Computed values

Crystal & Space group & Case & Functional & Result \\
\hline
AgRhF4 & P21/c & Co substituting for Rh, 1 in 4 & r²SCAN & length of lattice vector a 5.914 Å; cell parameter along the b axis 5.017 Å; unit-cell parameter c 5.283 Å; doped-site bond distance d_avg, averaged over the 6 nearest neighbours 1.960 Å; ΔV/V (per-atom volumes) -1.094 % \\
CaTlBr3 & - & sheet & HSE06 & length of lattice vector a 4.321 Å; cell parameter along the b axis 12.05 Å; thickness d from the bottommost to the topmost atom 4.129 Å \\
Ag3Al & R-3m & (11-20) surface, 5.8 Å film & r²SCAN & theoretical bandgap energy 0.0 eV \\
L12 NbRu3 & - & Al_Nb, x_Al = 12.5% & GGA-PBEsol & density of electronic states g(E) within roughly 0.4 eV on either side of the Fermi level 1.120 states/eV per atom \\
orthorhombic W2Pt2AgAu & Imma & - & r²SCAN & mass density 18.23 g/cm^3; average nearest-neighbour interatomic distance 2.739 Å; length of lattice vector a 3.951 Å; cell parameter along the b axis 3.958 Å; unit-cell parameter c 24.75 Å; average distance between Ag and its 12 nearest neighbours 2.888 Å \\
tetragonal NbRu2RhAl2 & P4mm & Ag_Ru (14-fold site), 1 out of 8 & r2SCAN+rVV10 & energy of substitution 1.8 eV \\
cubic Zr2MoCu & Fm-3m & - & r²SCAN & length of lattice vector a 6.595 Å \\
orthorhombic TaMoW2B2 & Cmmm & - & r²SCAN & mass density 14.66 g/cm^3; average nearest-neighbour interatomic distance 2.310 Å; length of lattice vector a 7.909 Å; cell parameter along the b axis 7.932 Å; unit-cell parameter c 4.809 Å; average distance between Ta and its 15 nearest neighbours 2.806 Å \\